2×1-reconstructed (100) face of germanium with each row consisting of identically oriented OH–Ge–Ge–H dimers, band of the C-H stretch of CH2 bonded to C and N (the higher in wavenumber of 2 such; one mode per cell) at the reacting site after the step O-H* + Hf(NEtMe)4 → O-Hf(NEtMe)3* + HNEtMe, 1.3 nm² supercell
functional: r2SCAN+rVV10
remark: the product may have lower forms
d_avg of the bonds involved in the stretching mode: 1.098 Å
interatomic force constant along the bond axis, from the Cartesian Hessian: 28.5 eV/Å²

Si(100)-(2×1), with one NH2 and one H on each dimer, and every NH2 on the same side of the row, band of the antisymmetric N-H stretch of weakly hydrogen-bonded NH2 bonded to Si (one mode per cell) at the reacting site after the step N-H* + MoO2Cl2 → N-MoO2Cl* + HCl, 1.2 nm² cell
functional: r2SCAN+rVV10
remark: the product may have lower forms
d_avg of the bonds involved in the stretching mode: 1.010 Å
interatomic force constant along the bond axis, from the Cartesian Hessian: 42.4 eV/Å²
HB length (H...O): 2.32 Å

α-cristobalite SiO2(101) with 2.4 OSiMe3 and 2.4 OH per nm², band of the O-H stretch of OH bonded to Si (3 modes per cell), 1.6 nm² cell
functional: r2SCAN+rVV10
remark: one of several forms of this termination
d_avg of the bonds involved in the stretching mode: 0.963 Å
interatomic force constant along the bond axis, from the Cartesian Hessian: 49.4 eV/Å²

amorphous InGaZnO₄ with a surface OH density of 6.9 nm⁻², band of the O-H stretch of OH bonded to Ga and In (2 modes per cell), 1.2 nm² supercell
functional: PBEsol
remark: one small patch, and a learned potential made the glass
d_avg of the bonds involved in the stretching mode: 0.974 Å